Simulation summary

- an O vacancy with added N near the interface of amorphous HfO2 on amorphous SiO2, 2.0 Å into the amorphous HfO2 from interface 1: HSE06 (remark: one site in one model; a metastable level; includes a wider rearrangement of the stack; this method missed its lab check) thermodynamic charge-state transition energy (+3/+2) measured from the valence band top of amorphous HfO₂ 1.60 eV